Calculated properties

## underdense amorphous InGaZnO₄ of density 5.24 g/cm³, O atom (bonded to 3 In and 1 Zn; 3.41 Å from the defect) at an O vacancy (charge 0; the missing O was bonded to 1 In, 1 Ga and 1 Zn; nearest metals Ga at 1.4 Å, Zn at 1.8 Å, In at 2.2 Å, Zn at 3.0 Å and In at 3.5 Å)
LAK on r2SCAN geometries results
remark: such values missed their lab check; a learned potential made the glass
¹⁷O quadrupolar coupling constant C_Q: 3.44 MHz